DFT results

compound & symmetry & system & functional & calculated gap between filled and empty levels [eV] \\
\hline
orthorhombic magnesium vanadium oxide MgVO$_{3}$ & Cmcm & substitutional N impurity at the O site (2-fold site), 1 out of 24 & DFT (LDA) & 0.065 \\
rhombohedral GST-427 & R$\bar{3}$m & - & DFT (LDA) & 0.085 \\
tetragonal ordered Sn$_{0.125}$Ge$_{0.875}$ & P$\bar{4}$m2 & neutral vacant Sn site, supercell size: 32 atoms & DFT (LDA) & 0.000 \\
B20 cobalt monosilicide & - & - & hybrid DFT (HSE06) & 0.000 \\